DFT results

orthorhombic Sr2Fe3O3Se2 (space group Pbam, No. 55) by r2SCAN -> shortest Fe–O bond length 1.98 Å, shortest Sr–O bond length 2.61 Å, shortest Fe–Se bond length 2.71 Å
tetragonal InAlTe2 (space group I4/mcm, No. 140) by r2SCAN+rVV10 -> shortest Al–Te bond length 2.64 Å, NN In–In separation 3.36 Å
triclinic Sr3Ga3N5 (space group P-1, No. 2) by r2SCAN -> shortest Ga–N bond length 1.92 Å, shortest Sr–N bond length 2.49 Å
MgV4O10 (space group Amm2) by r2SCAN+U -> shortest V–O bond length 1.56 Å, shortest Mg–O bond length 2.02 Å
příbramite (CuSbSe2) (space group Pnma) by r2SCAN+rVV10 -> shortest Cu–Se bond length 2.38 Å, shortest Sb–Se bond length 2.60 Å
antifluorite dirhodium phosphide by r2SCAN -> shortest Rh–P bond length 2.38 Å
BaLaGa3O7 (space group Cmm2) by r2SCAN -> shortest Ga–O bond length 1.80 Å, shortest La–O bond length 2.35 Å, shortest Ba–O bond length 2.70 Å
rhombohedral Ag2ReCl6 (silver hexachlororhenate) (space group R-3, No. 148) by r2SCAN+rVV10 -> shortest Re–Cl bond length 2.36 Å, shortest Ag–Cl bond length 2.56 Å
hexagonal Na2O2 (sodium peroxide) (space group P-62m, No. 189) by r2SCAN -> NN O–O separation 1.52 Å, shortest Na–O bond length 2.29 Å
ZnBeTe2 (space group Pmn21) by r2SCAN+rVV10 -> shortest Be–Te bond length 2.43 Å, shortest Zn–Te bond length 2.60 Å
Mg3Fe2O7 (space group Cmc21) by r2SCAN+U -> shortest Fe–O bond length 1.84 Å, shortest Mg–O bond length 2.01 Å
trigonal Li2CeP2 (space group P-3m1, No. 164) by r2SCAN -> shortest Li–P bond length 2.59 Å, shortest Ce–P bond length 2.85 Å
rhombohedral Ba2NiTeO6 (space group R-3m, No. 166) by r2SCAN+U -> shortest Te–O bond length 1.93 Å, shortest Ni–O bond length 2.03 Å, shortest Ba–O bond length 2.85 Å
Na2Ti3O7 (space group P21/m) by r2SCAN -> shortest Ti–O bond length 1.72 Å, shortest Na–O bond length 2.23 Å
As2Se2S (space group R-3m) by r2SCAN+rVV10 -> shortest As–Se bond length 2.60 Å, shortest As–S bond length 2.70 Å
orthorhombic MgCd3Te4 (space group Amm2, No. 38) by r2SCAN+rVV10 -> shortest Mg–Te bond length 2.79 Å, shortest Cd–Te bond length 2.82 Å